DFT results

## AgCu3O2 (space group #166)
r2SCAN+U results
magnetic moment per atom: 0.00 μB/atom

## hexavanadium tridecaoxide (space group #69)
DFT (r2SCAN) results
remark: the magnetic order is undecided
magnetic moment per atom: 0.00 μB/atom

## Fe2CoRh (space group #123)
DFT (r2SCAN) results
magnetic moment per atom: 2.30 μB/atom

## Aurivillius-phase Sr2Bi4Ti5O18 (space group #41)
r2SCAN+rVV10 results
magnetic moment per atom: 0.00 μB/atom

## SrBe(CN2)2 (space group #140)
r2SCANh results
magnetic moment per atom: 0.00 μB/atom

## AgAlTeS (space group #9)
r2SCAN+rVV10 results
magnetic moment per atom: 0.00 μB/atom

## Cu9Cd3GeSb3Se13 (space group #146)
DFT (r2SCAN) results
magnetic moment per atom: 0.00 μB/atom

## In2PN (space group #122)
HSEsol results
magnetic moment per atom: 0.00 μB/atom

## KAsS2 (space group #15)
r2SCAN+rVV10 results
magnetic moment per atom: 0.00 μB/atom

## ordered Sc0.2Al0.8N (space group #160)
hybrid DFT (HSE06) results
magnetic moment per atom: 0.00 μB/atom

## Ge4MoReN8 (space group #51)
DFT (r2SCAN) results
magnetic moment per atom: 0.00 μB/atom

## ordered Ge0.75Si0.25 (space group #115)
hybrid DFT (HSE06) results
magnetic moment per atom: 0.00 μB/atom